DFT results

PBE+D3(BJ) predicts that GaN (gallium mononitride) (starting prototype: wurtzite) has a calculated band-gap energy of 1.85 eV. In the lab, GaN (P63mc) shows a band gap of 3.4 eV (hexagonal). GGA-PBE gives LaBiSc2O6 in I-42m, No. 121 a cell parameter a of 5.728 Å, a lattice parameter c of 8.170 Å, a crystal density of 6.614 g/cm3 and an avg. NN distance r_NN of 2.160 Å. DFT-LDA gives ScSb3Se4Te2 in R3m, No. 160 (-2% uniaxial strain parallel to [0001]) (remark: doubtful: the gap is so narrow that the bands may be crossed or inverted) a calculated direct gap E_g,dir of 0.103 eV. GGA-PBEsol gives B12PbSn in P4/mmm, No. 123 (pressurized to 12 GPa) a calculated direct gap E_g,dir of 0.847 eV. SevenNet-0 (machine-learned potential) predicts that cubic cesium thallium trichloride in Fm-3m, No. 225 (-3% uniaxial strain parallel to [111]) has a total energy per atom referenced to zero strain of 0.802 meV per atom and a uniaxial stress σ (positive in tension) of -0.240 GPa. rSCAN gives TaNbRu2 in P4/mmm, No. 123 (ε_biax = +3% in the (100) plane) an electronic DOS in a window of about ±0.2 eV centered on the Fermi energy of 0.829 states/eV per atom. GGA-PBE gives La3ScO6 in R3, No. 146 (ε_biax = -0.8% in the (0001) plane) a calculated band-gap energy of 3.69 eV. GGA-PBE predicts that Sc3CoC4 in Immm (-1% biaxial strain in the (001) plane) has an electronic DOS in a window of about ±0.2 eV centered on the Fermi energy of 0.380 states/eV per atom, a total energy per atom referenced to zero strain of 2.987 meV per atom and a direction-averaged in-plane stress σ_ip (positive for tension) of -4.197 GPa. DFT-LDA gives In2GaAlN4 in P3m1, No. 156 (pressurized to 12 GPa) a calculated direct gap E_g,dir of 0.761 eV. GGA-PBEsol gives Ta4MoC5 in R-3m, No. 166 (ε_biax = +0.75% in the (10-10) plane) a mean atomic volume of 10.9 Å3/atom. GGA-PBEsol gives HfTa2NbN4 in P-6m2, No. 187 (P-6m2 chemical order, 40% hetero-pairs) a mean atomic volume of 10.6 Å3/atom. PET-OMat-S (machine-learned potential) gives WOs2Al in Fm-3m, No. 225 a bulk modulus B of 276 GPa. WC predicts that GaAlNSb in P3m1, No. 156 has an electronic DOS in a window of about ±0.2 eV centered on the Fermi energy of 0.232 states/eV per atom and a Fermi velocity averaged over the Fermi surface of 8.892 10⁵ m/s. r2SCAN meta-GGA gives a free-standing 2D crystal of Hf2Sn2S3Se5 (remark: doubtful: it includes the strain energy of another functional's geometry) an E_form of -1.04 eV atom⁻¹. r2SCAN meta-GGA predicts that FePtNi6 in P4/mmm has an electronic DOS in a window of about ±0.2 eV centered on the Fermi energy of 0.996 states/eV per atom, a spin polarisation of the electronic states near the Fermi level of -66.73 % and a highest spin moment of any atom of 3.167 Bohr magnetons. GGA-PBE gives MoFeIn in I4mm an electronic DOS in a window of about ±0.2 eV centered on the Fermi energy of 0.725 states/eV per atom, a Fermi velocity averaged over the Fermi surface of 3.137 10⁵ m/s, a spin polarisation of the electronic states near the Fermi level of 10.88 % and a highest spin moment of any atom of 1.768 Bohr magnetons.